Calculated properties

Formula  Space group  Functional  B [GPa]  Shear modulus [GPa]  E [GPa]
antiperovskite Ba3OSn  Pm-3m  r2SCAN+rVV10  43  29  71